[one-shot HSE06 on r2SCAN+rVV10 orbitals and geometries] free-standing (110) slab of polar orthorhombic (Pca21) ZrO2 with 8 cation layers, polar axis: c, adsorbate: O as peroxide, atoms added per face per cell: 3, cell area: 37 Å² (remark: not checked against measurements): surface energy σ (mean of both faces, relative to the crystal and free O2 at 0 K) = 2.3 J m-2, relative energy (references: bulk monoclinic P21/c and free O2, 0 K) = 718.3 meV per cation, total energy of the corresponding bulk phase relative to the bulk m-phase (P21/c) = 62.4 meV per cation, ΔE_rxn for bare film + O2 → surface peroxide, per O added (negative if exothermic) = 0.565 eV, IE shift vs. bare film (from bulk Ev, avg. of both faces) = 1.98 eV
[DFT (r2SCAN)] theta-Al2O3, Hf_Al defect, energetically preferred configuration in each charge state (remark: not checked against measurements): minimum eigenvalue of the elastic dipole tensor P(q = +1), electron chemical potential at the VBM (positive for a defect that expands the host) = 11.7 eV, middle principal elastic dipole moment at charge +1, Fermi level at VBM (sign convention: positive expands the crystal) = 14.0 eV, P1 in the +1 charge state for EF = Ev (elastic dipole principal values ordered P1 ≥ P2 ≥ P3, positive for dilatation of the crystal) = 16.0 eV
[RPBE//r2SCAN+rVV10] pristine Ru(0001), inhibitor layer of 1-hexyne (bound by BuCCH → C6H9* + ½ H2), 1.57 nm² supercell (remark: r2SCAN+rVV10 missed its lab check on layers' densities and losses): ΔE_rxn per added molecule, 0 → 0.6 nm⁻² = -1.51 eV, ΔE_rxn per added molecule, 0.6 → 1.3 nm⁻² = -1.29 eV, ΔE_rxn per added molecule, 1.3 → 1.9 nm⁻² = -1.21 eV, ΔE_rxn per added molecule, 1.9 → 2.5 nm⁻² = -1.16 eV, ΔE_rxn per added molecule, 2.5 → 3.8 nm⁻² = -1.08 eV, ΔE_rxn per added molecule, 3.8 → 4.4 nm⁻² = -1.44 eV
[RPBE on r2SCAN geometries] tetragonal Si2W (space group I4/mmm), diffusion of interstitial nickel (remark: not checked against measurements; a lower path may be missing): migration energy in the (001) plane = 3.68 eV, upper bound on the 3D migration barrier = 3.85 eV
[scalar-relativistic CCSD(T)] homonuclear pair of neutral argon atoms in isolation, zero of energy at infinitely separated atoms, lowest electronic state obtained (remark: the same calculation in r2SCAN missed its lab check on noble gases' repulsion below 80 eV; less sure, as one determinant describes the pair poorly): two-body interaction energy at 0.3 Å separation = 2863.8 eV, two-body interaction energy at 1 Å separation = 95.32 eV
[CCSD(T)//ωB97X-D3(BJ)] the gas-phase reaction CoCp(CO) + SiH3OH → CoH(OSiH3)Cp(CO), second reactant: a molecular model of a lone silanol, in its smallest model; surface modeled: silica (remark: not checked against measurements): ΔH of reaction at 298 K = -26.6 kJ mol⁻¹
[rev-vdW-DF2] NH3 adsorbed on bare Ag(111), coverage 0.87 per nm², intact: d_min(N_ads-Ag_surf) = 2.40 Å
[r2SCAN + Boltzmann transport] TiSi2-type Ge2Ti, a < b < c (remark: this method missed its lab check): phonon-limited electrical resistivity along a at 295 K = 12.7 μΩ-cm, phonon-limited electrical resistivity along b at 295 K = 15.3 μΩ-cm, ρc(295 K), phonon-limited = 13.4 μΩ-cm, direction-averaged phonon-limited resistivity at 295 K = 13.7 μΩ-cm
[r2SCAN+rVV10//rev-vdW-DF2] solid Mo(C4H7)(C5H5)(CO)2 (C4H7 has SMILES C=C([CH2-])C), molecular crystal, P21/c symmetry, primitive-cell Z = 4, hypothetical structure with the Cr analogue as template (remark: the same calculation in rev-vdW-DF2 missed its lab check on differences between like compounds): magnitude of the static lattice energy (vibrations neglected) = 107.2 kJ mol⁻¹, ΔH_subl at 298 K (est., static energy less 2RT) = 102.2 kJ mol⁻¹
[RPBE on rescaled rev-vdW-DF2 geometries] Ta in place of one Cu atom 1.2 Å below the Cu(110) surface (remark: the same calculation in rev-vdW-DF2 missed its lab check on pure metals): energy to replace one copper atom with tantalum using the elemental solids as reservoirs = 1.14 eV, solute segregation energy (zero at the corresponding site 3.7 Å deep, negative where this site is more stable) = -0.05 eV
[rev-vdW-DF2] OH/H-terminated Ge(100)-(2×1) (one of each per dimer, all OH on the same side of the dimer row), band of the N-C stretch of CH3 bonded to N (mixed with the C-C stretch of CH3 bonded to C; skeletal bend at Hf bonded to three N and O; the lower in wavenumber of 2 such; one mode per cell) at the reacting site after the step O-H* + Hf(NEtMe)4 → O-Hf(NEtMe)3* + HNEtMe, cell area 1.3 nm² (remark: not checked against measurements; the product may have lower forms): surface-normal component of the infrared intensity per cell = 2.5 km/mol
[r2SCAN-D4//ωB97X-D3(BJ)] gas-phase reaction CH3C(O)OH + SiH(OSiH3)3 → H2 + Si(OSiH3)3(OC(O)(CH3)), second reactant: a molecular model of a hydride; surface modeled: silica (remark: not checked against measurements): ΔH of reaction at 298 K = -113.9 kJ mol⁻¹
[LAK on r2SCAN geometries] InGaZnO4 (amorphous), Zn atom (neighbours O at 1.99, 2.01, 2.08 and 2.08 Å; nearest metal Ga at 2.86 Å; 2.27 Å from the defect) at an O vacancy (charge +2; the missing O was bonded to 1 Ga and 2 Zn; nearest metals Zn at 2.3 Å, Zn at 3.0 Å, Ga at 3.4 Å, Zn at 3.5 Å and Ga at 3.6 Å) (remark: such values missed their lab check; a learned potential made the glass; includes a lasting rearrangement of the glass): ⁶⁷Zn quadrupole coupling constant (C_Q) = -17.5 MHz, quadrupolar asymmetry parameter ηQ = 0.54
[r2SCAN-D4//ωB97X-D3(BJ)] the gas-phase dissociative ionization e⁻ + Ge(OEt)3 → Ge(OEt)2 + OEt⁺ (rearranged) + 2 e⁻ (remark: not checked against measurements): thermodynamic energy threshold E_thr at 0 K = 7.92 eV
[DFT (r2SCAN)] Zn substituting for Al at the Σ5 (310)[001] symmetric tilt grain boundary in CsCl-type NiAl, substituting on the most open Al site, one solute atom per 0.78 nm² (remark: not checked against measurements): segregation energy relative to a substitutional site in bulk NiAl (negative = favorable segregation) = -0.05 eV
[DFT (r2SCAN)] migration of oxygen in the plane of the coincidence interface between Cu(111) and the N-terminated (111) face of TiN, surface cell ratio 4:3, misorientation 30°, ε1 = -2.4% and ε2 = -2.4% in TiN (remark: this method missed its lab check; an idealized interface): diffusion activation energy along [-101], including any defect formation = 0.89 eV, diffusion activation energy along [1-21], including any defect formation = 0.89 eV, activation energy difference relative to bulk diffusion, along the easiest direction = 0.30 eV, effective boundary activation energy with segregation, Qgb + E_seg, minus the bulk activation energy (lowest-Q direction) = -0.10 eV
[DFT (r2SCAN)] monoclinic HfO2, Mn_i defect, lowest-energy structure on the migration pathway (remark: not checked against measurements): relaxation volume at charge +2, Fermi level at the top of the valence band = 6.7 Å³, charge-state +2 relaxation volume, Fermi level pinned to the conduction band edge = 8.5 Å³
[r2SCAN+rVV10] borosilicate glass (Si30B8O72 model, Si:B = 15:4), reaction Si-O + H2O → Si-OH + H-O of one molecule with one Si-O bond, in the reactant complex for cleavage of one typical Si–O bond (length 1.62 Å, Si–O–Si angle 136°, Si center bound to 4 O, departing O to 2 Si) (remark: the glass is a bond-switching model): Si···O separation of the attacked centre and the leaving atom = 1.61 Å, internuclear distance r between the attacked silicon and the oxygen of the attacking molecule = 2.77 Å, interatomic distance between the reacting molecule's O and the migrating H = 0.97 Å, leaving O–transferred H separation = 3.14 Å
[transition-state theory on rev-vdW-DF2//r2SCAN+rVV10 (no better than guessing on published processes)] bare Ru(0001) versus amorphous SiO2 with 4.1 OH per nm², initial uptake of dicarbonyl(cyclopentadienyl)(ethyl)ruthenium with no inhibitor, precursor at 10 Pa (remark: this method missed its lab check on sticking probabilities; first steps on ideal surfaces, not a film's selectivity; one patch of a glass that a learned potential made; the slab has a lower form; this approach missed its lab check on selectivity; uptake on Ru(0001) may be too high; uptake on SiO2 is rough): log10 of the ratio of the uptake rate on Ru(0001) to that on SiO2 at 150 °C = 6.7, log10 of the ratio of the uptake rate on Ru(0001) to that on SiO2 at 250 °C = 6.4, log10 of the ratio of the uptake rate on Ru(0001) to that on SiO2 at 350 °C = 6.2
[ωB97M-V//ωB97X-D3(BJ)] gas-phase dissociation InMe3(CO)⁻ → InMe3⁻ + CO (remark: not checked against measurements): energy change on dissociation at 0 K = 0.34 eV
[DFT-PBEsol] Li2RhGa (space group F-43m), r2SCAN structure: product of bulk resistivity and electron mean free path, ρ₀λ, for constant mean free path = 9.56 ×10⁻¹⁶ Ω m²
[RPBE] NH/Mo(110), clean surface, molecularly adsorbed at 0.89 per nm² (remark: the same calculation in r2SCAN+rVV10 missed its lab check): binding energy to the surface (negative if bound) = -5.39 eV
[LAK with a full core hole on r2SCAN geometries] amorphous In-Zn oxide (In:Zn = 1:1), O atom (neighbours Zn at 1.99 Å (which has 3 O), In at 2.08 Å (5 O), In at 2.11 Å (5 O), Zn at 2.42 Å (4 O); 2.39 Å from the defect) at an O vacancy (charge 0; the missing O was bonded to 1 In and 3 Zn; nearest metals Zn at 1.5 Å, Zn at 1.7 Å, Zn at 1.7 Å, Zn at 2.7 Å and In at 3.0 Å), 1 eV broadening, energy scale calibrated to ZnO's measured peak (remark: not checked against measurements; a learned potential made the glass; it may ionize in a larger cell; includes a lasting rearrangement of the glass): O K-edge XAS peak cross-section (1st of 2 peaks) = 0.83 Mb, X-ray absorption cross-section σ at the 2nd of 2 O K-edge peaks = 0.50 Mb
[transition-state theory on r2SCAN+rVV10] amorphous phase of La2Si2O7, reaction Si-O + H2O → Si-OH + H-O of one molecule with one Si-O bond, local geometry of one site picked for a low-energy final state: 1.62 Å bond from the attacked Si (4 O ligands) to the leaving O (bound to 1 Si and 2 La, angles to the bond 100° and 145°) (remark: not checked against measurements; a learned potential made the glass; other bonds change too; the search is unsure in glasses with a metal; a higher saddle may lie on the way; no tunnelling or back reaction): log₁₀ k_eff (effective rate per bond in s⁻¹, equilibrium with 1 bar gas, 400 °C) = -0.3, log₁₀ k_eff (effective rate per bond in s⁻¹, equilibrium with 1 bar gas, 900 °C) = 1.9